First-principles data

Compound & Space group & Functional & Average electron effective mass [m_e] \\
\hline
K₂Sc₂HfS₆ & #12 & DFT (r2SCAN) & 0.81 \\